First-principles data

We ran HSE06 hybrid DFT on Ga vacancy near the interface of coherently strained Al0.5Ga0.5N on GaN(0001) (3.5 Å into the Al0.5Ga0.5N from interface 2, the N face, (000-1), of GaN against Al0.5Ga0.5N, at a site bonded to 4 N) (remark: one site in one model; this method missed its lab check) and found that its trap energy ET − Ev in GaN band-edge reference, vertical transition -2 → -3 is 2.80 eV, its E_relax after vertical transition (-2 → -3) is 0.78 eV, its trap energy ET − Ev in GaN band-edge reference, vertical transition -3 → -2 is 1.41 eV, its E_relax after vertical transition (-3 → -2) is 0.61 eV and its configuration-coordinate difference ΔQ between the -2 and -3 charge states is 1.5 amu^½ Å.